First-principles data

strontium plutonium oxide (SrPuO<sub>4</sub>) (C2/m) was studied in r2SCAN+U, where its ΔE<sub>f</sub> equals -2.92 eV atom⁻¹. thallium cerium sulfide (TlCeS<sub>2</sub>) (R-3m) was studied in r2SCAN+rVV10, where its ΔE<sub>f</sub> equals -1.68 eV atom⁻¹. Fe2NiSi (P4/mmm) was studied in r²SCAN, where its ΔE<sub>f</sub> equals -0.27 eV atom⁻¹. the Pt-In-Ga compound Pt<sub>9</sub>InGa<sub>2</sub> (P4/mmm) was studied in r²SCAN, where its ΔE<sub>f</sub> equals -0.45 eV atom⁻¹. Within r²SCAN, lanthanum yttrium aluminum oxide (LaY<sub>3</sub>Al<sub>4</sub>O<sub>12</sub>) (R32) is found to have a ΔE<sub>f</sub> of -3.60 eV atom⁻¹. Within r²SCAN, lanthanum cobalt silicide (LaCo<sub>6</sub>Si<sub>4</sub>) (P-6m2) is found to have a ΔE<sub>f</sub> of -0.43 eV atom⁻¹. BiAsN (C2/m) was studied in r2SCAN+rVV10, where its ΔE<sub>f</sub> equals 0.09 eV atom⁻¹. Within r²SCAN, the Ba-Mg-Pd compound BaMg<sub>4</sub>Pd (Pmma) is found to have a ΔE<sub>f</sub> of -0.31 eV atom⁻¹.